Computed values

r²SCAN+rVV10 gives initially bare Ge(100), with buckled dimers (p(2×2)), after adsorbing 9.4 Cl per nm² (1.28 nm² cell) (remark: a rebuilt layer, which a real surface needn't reach; from a provisional projection) a baseline mean ICOHP per surviving Ge–Ge back bond, prior to modification, surface Ge that goes on to bond 1 added Cl of -4.99 eV and a mean ICOHP of remaining germanium–germanium back bonds after the modification at surface Ge attached to 1 added Cl of -4.96 eV.